DFT results

compound	case	theory	remark	net atomic charge on the attacked Ta (Bader) [e]	leaving N Bader charge [e]	AIM charge on the bromine atom from the reactant molecule [e]	q_Bader(transferred H) [e]
amorphous Ta3N5	reaction Ta-N + HBr → Ta-Br + H-N of one molecule with one Ta-N bond, at one 2.06 Å bond picked for a low transition state, with the attacked Ta bonded to 6 N, and the leaving N to 3 Ta at angles of 103° and 119° to the bond, in the product	r2SCAN+rVV10	a learned potential made the glass; other bonds change too; the molecule falls apart with no barrier; the attacked bond doesn't fully break	2.58	-1.46	-0.58	0.41